DFT results

Calculations on Ni2MgO4 (space group Pmma, orthorhombic) with r2SCAN+U yield an E_form of -1.59 eV atom⁻¹.

Measurements on TaAl3 (I4/mmm) find a formation enthalpy of -26.1 kcal/mol (298 K). With r2SCAN, we obtain for D022 TaAl3 (space group I4/mmm) an E_form of -0.37 eV atom⁻¹.

With r2SCAN, we obtain for Hg2Os2Zr3 (space group P4/mmm, tetragonal) an E_form of -0.40 eV atom⁻¹.

Calculations on AgBi8Sc7B16O48 (space group P-1, triclinic) with r2SCANh yield an E_form of -2.51 eV atom⁻¹.

Calculations on PtLaSi (space group I41md, tetragonal) with r2SCAN yield an E_form of -1.25 eV atom⁻¹.

Calculations on In11CdHg5Cu12BS30 (space group P1, triclinic) with r2SCANh yield an E_form of -0.58 eV atom⁻¹.

Calculations on antimony selenobromide (space group R3m, rhombohedral) with r2SCAN+rVV10 yield an E_form of -0.45 eV atom⁻¹.

Calculations on WHf11Sc12N24 (space group P-6m2, hexagonal) with r2SCAN yield an E_form of -2.03 eV atom⁻¹.

With SCAN, we obtain for Ru15Sr8Sb16 (space group P-4m2, tetragonal) an E_form of -0.52 eV atom⁻¹.

Calculations on ZnLuAsO (space group P4/nmm, tetragonal) with HSE06 yield an E_form of -1.88 eV atom⁻¹.

With r2SCAN+U+rVV10, we obtain for Ti3La2K2O10 (space group I4/mmm, tetragonal) an E_form of -3.35 eV atom⁻¹.

With r2SCAN, we obtain for zirconium pyroarsenate (space group P21, monoclinic) an E_form of -2.03 eV atom⁻¹.

Calculations on Hf3B4O12 (space group I-43d, cubic) with r2SCAN yield an E_form of -2.94 eV atom⁻¹.

Calculations on GeSiS4 (space group I-4, tetragonal) with r2SCAN yield an E_form of -0.57 eV atom⁻¹.

With r2SCAN, we obtain for Y3B10Se2 (space group I4/mmm, tetragonal) (treated as non-magnetic) an E_form of -0.58 eV atom⁻¹.

Calculations on Hf2BiCsS6 (space group C2/m, monoclinic) with r2SCAN+rVV10 yield an E_form of -1.44 eV atom⁻¹.